First-principles data

According to r²SCAN+rVV10, the reaction Si-C + CH3OH → Si-OCH3 + H-C of one molecule with one Si-C bond in a-SiOCN containing 11 at.% H (Si40O40N18C10H14 cell) (at one 1.98 Å bond picked for a low transition state and for a low product, with the attacked Si bonded to 2 O, 1 N and 1 C, and the leaving C to 2 H and 2 Si at angles of 97°, 109° and 140° to the bond, in the product) (remark: the glass is a bond-switching model) has a partial charge of the attacked silicon from Bader analysis of 3.23 e, a Bader charge on the leaving C atom of -0.80 e, a q_Bader(O of the molecule) of -1.40 e and an AIM charge on the hydrogen atom being transferred of 0.08 e. At the r²SCAN+rVV10 level, the reaction Si-CH3 + HBr → Si-Br + CH4 of one molecule with one Si-CH3 bond in hydrogenated amorphous silicon carbide (a-SiC:H, 42 at.% H, Si40C44H60 cell) (at one 1.88 Å bond picked for a low transition state, with the attacked Si bonded to 4 C, and the leaving C to 3 H and 1 Si at angles of 106°, 108° and 120° to the bond, in the product) (remark: the glass is a bond-switching model) shows a partial charge of the attacked silicon from Bader analysis of 2.73 e and a q_Bader(Br of the molecule) of -0.69 e. At the r²SCAN+rVV10 level, the reaction Si-O + HCl → Si-Cl + H-O of one molecule with one Si-O bond in a-SiO2 (normal density, bond-switching model) (at the transition state for a single 1.63 Å bond picked because its product lies low, with 4 O on the attacked Si and 2 Si on the leaving O at 130° to the bond) (remark: the glass is a bond-switching model) shows a partial charge of the attacked silicon from Bader analysis of 3.22 e, a Bader charge on the leaving O atom of -1.57 e, a q_Bader(Cl of the molecule) of -0.68 e and an AIM charge on the hydrogen atom being transferred of 0.64 e. According to r²SCAN+rVV10, the reaction Si-O + H2S → Si-SH + H-O of one molecule with one Si-O bond in H-free amorphous silicon oxycarbide with 9 at.% C (Si42C10O64 model) (transition structure for one 1.67 Å bond taken as typical, between an attacked Si with 3 O and 1 C nearest neighbours and a leaving O with 2 Si at 131° to the bond) (remark: the glass is a bond-switching model; other bonds change too; the highest of 2 saddles) has a partial charge of the attacked silicon from Bader analysis of 2.99 e, a Bader charge on the leaving O atom of -1.52 e, a q_Bader(S of the molecule) of -0.55 e and an AIM charge on the hydrogen atom being transferred of 0.68 e. According to r²SCAN+rVV10, the reaction Si-Si + HBr → Si-Br + H-Si of one molecule with one Si-Si bond in glassy SiO_x at x = 1.75 (Si40O70 structural model) (transition state, at a typical 2.38 Å Si–Si bond, attacked Si bonded to 3 O and 1 Si, leaving Si to 3 O and 1 Si at 107°, 108° and 118° to the bond) (remark: the glass is a bond-switching model; other bonds change too) has a partial charge of the attacked silicon from Bader analysis of 3.00 e, a Bader charge on the leaving Si atom of 2.86 e, a q_Bader(Br of the molecule) of -0.44 e and an AIM charge on the hydrogen atom being transferred of -0.53 e. At the r²SCAN+rVV10 level, the reaction Si-O + H2S → Si-SH + H-O of one molecule with one Si-O bond in amorphous Si2N2O (at one 1.63 Å bond picked for a low transition state and for a low product, with the attacked Si bonded to 3 O and 1 N, and the leaving O to 2 Si at an angle of 120° to the bond, at the transition state) (remark: a learned potential made the glass; the attacked bond doesn't fully break) shows a partial charge of the attacked silicon from Bader analysis of 3.10 e, a Bader charge on the leaving O atom of -1.55 e, a q_Bader(S of the molecule) of -0.51 e and an AIM charge on the hydrogen atom being transferred of 0.42 e. At the r²SCAN+rVV10 level, the reaction Si-CH3 + CH3OH → Si-OCH3 + CH4 of one molecule with one Si-CH3 bond in amorphous porous organosilicate (SiCOH) with a 2:3 molar ratio of methyl groups to silicon (Si27C18O45H54 structural model) (one bond picked for low TS energy, initial length 1.84 Å, attacked Si coordination: 3 O + 1 C, leaving C coordination: 3 H + 1 Si (110°, 111°, 111° to the bond), values for the product) (remark: the glass is a bond-switching model) shows a partial charge of the attacked silicon from Bader analysis of 3.26 e and a q_Bader(O of the molecule) of -1.40 e. According to r²SCAN+rVV10, the reaction Si-H + HBr → Si-Br + H2 of one molecule with one Si-H bond in amorphous Si46N32C26H28 (SiCN:H, [H] = 21 at.%) (at one 1.49 Å bond picked for a low transition state, with the attacked Si bonded to H at 1.49, N at 1.77, C at 2.01 and C at 2.08 Å, and the leaving H to 1 Si, in the product) (remark: the glass is a bond-switching model; the molecule splits at another bond first) has a partial charge of the attacked silicon from Bader analysis of 2.61 e and a q_Bader(Br of the molecule) of -0.70 e. According to r²SCAN+rVV10, the reaction Si-O + CH3OH → Si-OCH3 + H-O of one molecule with one Si-O bond in organosilicate glass (SiCOH) with one methyl group to three Si (modelled as Si30C10O55H30) (at one 1.63 Å bond picked for a low transition state, with the attacked Si bonded to 4 O, and the leaving O to 2 Si at an angle of 126° to the bond, before the molecule comes) (remark: the glass is a bond-switching model) has a partial charge of the attacked silicon from Bader analysis of 3.26 e and a Bader charge on the leaving O atom of -1.63 e. According to r²SCAN+rVV10, the reaction Si-O + HF → Si-F + H-O of one molecule with one Si-O bond in a-CaMgSi2O6 (at one typical 1.65 Å bond of the attacked SiO4 unit, leaving O shared by 2 Si with a bond angle of 121°, molecule adjacent prior to reaction) (remark: a learned potential made the glass; other bonds change too) has a partial charge of the attacked silicon from Bader analysis of 3.23 e, a Bader charge on the leaving O atom of -1.61 e, a q_Bader(F of the molecule) of -0.82 e and an AIM charge on the hydrogen atom being transferred of 0.73 e. At the r²SCAN+rVV10 level, the reaction Si-O + HBr → Si-Br + H-O of one molecule with one Si-O bond in F-doped silicon oxide (SiOF) with 7 at.% F (amorphous Si36F8O68 model) (at one 1.62 Å bond picked for a low transition state, with the attacked Si bonded to 1 F and 3 O, and the leaving O to 2 Si at an angle of 122° to the bond, with the molecule beside it, before it reacts) (remark: the glass is a bond-switching model) shows a partial charge of the attacked silicon from Bader analysis of 3.27 e, a Bader charge on the leaving O atom of -1.62 e, a q_Bader(Br of the molecule) of -0.13 e and an AIM charge on the hydrogen atom being transferred of 0.17 e. At the r²SCAN+rVV10 level, the reaction Si-H + NH3 → Si-NH2 + H2 of one molecule with one Si-H bond in silicon-rich amorphous SiN:H network in which H makes up 13% of the atoms (Si52N56H16 cell) (at one 1.48 Å bond picked as typical, with the attacked Si bonded to H at 1.48, N at 1.75, N at 1.76 and Si at 2.25 Å, and the leaving H to 1 Si, before the molecule comes) (remark: the glass is a bond-switching model) shows a partial charge of the attacked silicon from Bader analysis of 1.90 e and a Bader charge on the leaving H atom of -0.66 e.